Computed values

Calculations on CaAgPb2 (P4/nmm) with HSE06 yield a ΔE_f of -0.3 eV per atom.

With PET-MAD-S 1.6 (machine-learned potential), we obtain for ZnGeF6 (P-31c, no. 163) a ΔE_f of -2.7 eV per atom.